DFT results

| Crystal | Space group | Theory | Remark | Result | measured |
|---|---|---|---|---|---|
| cubic BTO | Pm-3m, No. 221 | DFT (PBE) | - | density 5.902 g/cm³; mean distance to the nearest neighbour 2.184 Å; lattice constant a 4.033 Å; mean distance from Ba to its 12 nearest neighbours 2.852 Å | density 6.02 g/cm³ (cubic), a = 4.018 Å (cubic perovskite, above 120 C) |
| LaLuTaAsO8 | Cm, No. 8 | DFT (PBEsol) | - | density 7.796 g/cm³; mean distance to the nearest neighbour 1.941 Å; lattice constant a 14.57 Å; lattice constant b 3.848 Å; lattice constant c 5.303 Å; β of the conventional cell 91.63 ° | - |
| Cs4Sn3PbBr12 | Im-3m, No. 229 | DFT (r2SCAN) | - | density 4.247 g/cm³; mean distance to the nearest neighbour 3.157 Å; lattice constant a 11.71 Å; mean distance from Pb to its 6 nearest neighbours 2.960 Å; mean distance from Sn to its 6 nearest neighbours 2.917 Å | - |
| BaPbSn2O6 | Pmm2, No. 25 | DFT (PBE) | - | density 7.826 g/cm³; mean distance to the nearest neighbour 2.200 Å; lattice constant a 4.163 Å; lattice constant b 8.304 Å; lattice constant c 4.161 Å; mean distance from Sn to its 5 nearest neighbours 2.077 Å | - |
| magnesium germanium phosphide | I-42d, No. 122 | DFT (PBEsol) | - | density 3.012 g/cm³; mean distance to the nearest neighbour 2.380 Å; lattice constant a 5.766 Å; lattice constant c 10.54 Å; mean distance from Mg to its 4 nearest neighbours 2.534 Å | MgGeP2 (sphalerite, F-43m): density 2.92 g/cm³ (298 K, X-ray) |
| LaNdB8C4 | I4/mmm, No. 139 | DFT (LDA) | not the ground state | density 5.511 g/cm³; mean distance to the nearest neighbour 1.748 Å; lattice constant a 5.844 Å; lattice constant c 7.370 Å; mean distance from La to its 24 nearest neighbours 2.926 Å; mean distance from Nd to its 24 nearest neighbours 2.926 Å | - |
| Ta3ZrNb2Sn2 | Pmm2 | DFT (PBEsol) | - | density 11.76 g/cm³; mean distance to the nearest neighbour 2.687 Å; lattice constant a 5.266 Å; lattice constant b 5.372 Å; lattice constant c 5.278 Å; mean distance from Nb to its 14 nearest neighbours 3.088 Å | - |
| Cu3O4 | Fd-3m, No. 227 | DFT (PBEsol) | - | density 6.115 g/cm³; mean distance to the nearest neighbour 1.930 Å; lattice constant a 8.209 Å; mean distance from Cu to its 4 nearest neighbours 1.956 Å | - |
| LaYCo4Au4As4 | Pm, No. 6 | DFT (PBEsol) | - | density 10.99 g/cm³; mean distance to the nearest neighbour 2.496 Å; lattice constant a 7.498 Å; lattice constant b 3.755 Å; lattice constant c 8.371 Å; β of the conventional cell 96.02 ° | - |
| SnPbSi2Ge4 | I-4, No. 82 | DFT (r2SCAN) | - | density 5.538 g/cm³; mean distance to the nearest neighbour 2.478 Å; lattice constant a 5.885 Å; lattice constant c 11.65 Å; mean distance from Si to its 4 nearest neighbours 2.414 Å; mean distance from Pb to its 4 nearest neighbours 2.707 Å | - |
| HfTi2N3 | R32, No. 155 | DFT (PBEsol) | - | density 8.474 g/cm³; mean distance to the nearest neighbour 2.129 Å; lattice constant a 5.107 Å; lattice constant c 8.229 Å; mean distance from Ti to its 6 nearest neighbours 2.177 Å; mean distance from Hf to its 6 nearest neighbours 2.206 Å | - |
| Sr2Ca4SnGeO2 | Cmmm, No. 65 | DFT (PBEsol) | - | density 4.094 g/cm³; mean distance to the nearest neighbour 2.600 Å; lattice constant a 9.549 Å; lattice constant b 9.935 Å; lattice constant c 4.779 Å; mean distance from Sr to its 2 nearest neighbours 2.487 Å | - |
| Ga2B3N2P3 | Cm | DFT (LDA) | - | density 4.114 g/cm³; mean distance to the nearest neighbour 1.770 Å; lattice constant a 18.82 Å; lattice constant b 3.021 Å; lattice constant c 4.247 Å; β of the conventional cell 101.7 ° | - |
| Si6CSn3Ge2 | Cm, No. 8 | DFT (PBE) | - | density 4.491 g/cm³; mean distance to the nearest neighbour 2.321 Å; lattice constant a 17.45 Å; lattice constant b 3.198 Å; lattice constant c 9.119 Å; β of the conventional cell 97.83 ° | - |
| In3Al3As2PBi3 | Cm, No. 8 | DFT (PBE) | - | density 5.549 g/cm³; mean distance to the nearest neighbour 2.567 Å; lattice constant a 7.687 Å; lattice constant b 13.32 Å; lattice constant c 7.651 Å; β of the conventional cell 109.5 ° | - |
| Ta2V2CN3 | Fmm2, No. 42 | DFT (PBE) | - | density 10.72 g/cm³; mean distance to the nearest neighbour 2.140 Å; lattice constant a 5.570 Å; lattice constant b 5.799 Å; lattice constant c 9.936 Å; mean distance from N to its 6 nearest neighbours 2.171 Å | - |
| HfTiBr5Cl3 | P1, No. 1 | PBE+D3(BJ) | - | density 4.170 g/cm³; mean distance to the nearest neighbour 2.417 Å; lattice constant a 6.208 Å; lattice constant b 6.358 Å; lattice constant c 7.659 Å; mean distance from Cl to its nearest neighbour 2.379 Å | - |
| ordered Si2.5Ge0.5N4 | I-4, No. 82 | DFT (PBE) | - | density 3.832 g/cm³; mean distance to the nearest neighbour 1.759 Å; lattice constant a 6.539 Å; lattice constant c 6.589 Å; mean distance from Si to its 4 nearest neighbours 1.760 Å; mean distance from Ge to its 4 nearest neighbours 1.848 Å | - |
| Zn6Te2SSe3 | C2, No. 5 | DFT (PBEsol) | - | density 5.380 g/cm³; mean distance to the nearest neighbour 2.424 Å; lattice constant a 12.81 Å; lattice constant b 5.729 Å; lattice constant c 8.120 Å; β of the conventional cell 108.4 ° | - |
| BaCaZnN2 | Cmcm, No. 63 | DFT (PBE) | - | density 4.535 g/cm³; mean distance to the nearest neighbour 2.110 Å; lattice constant a 5.647 Å; lattice constant b 12.89 Å; lattice constant c 5.449 Å; mean distance from Ca to its 5 nearest neighbours 2.695 Å | - |
| Hf2Ti2NbC4N | Imm2, No. 44 | DFT (r2SCAN) | - | density 8.996 g/cm³; mean distance to the nearest neighbour 2.201 Å; lattice constant a 3.173 Å; lattice constant b 4.452 Å; lattice constant c 15.88 Å; mean distance from N to its 6 nearest neighbours 2.259 Å | - |
| Ga8P5N3 | I-4m2 | DFT (PBE) | - | density 4.559 g/cm³; mean distance to the nearest neighbour 2.139 Å; lattice constant a 7.309 Å; lattice constant c 10.29 Å; mean distance from N to its 4 nearest neighbours 2.091 Å; mean distance from P to its 4 nearest neighbours 2.331 Å | - |
| Al2PAs | Pm | DFT (PBEsol) | - | density 3.071 g/cm³; mean distance to the nearest neighbour 2.396 Å; lattice constant a 6.820 Å; lattice constant b 3.942 Å; lattice constant c 9.648 Å; β of the conventional cell 90.04 ° | - |
| ferroelectric LiTaO3 | R3c | DFT (PBE) | - | density 7.276 g/cm³; mean distance to the nearest neighbour 1.947 Å; lattice constant a 5.181 Å; lattice constant c 13.89 Å; mean distance from Ta to its 3 nearest neighbours 1.919 Å | density 7.454 g/cm³ (trigonal, 298 K, X-ray density), a = 5.153, c = 13.78 Å (rhombohedral perovskite) |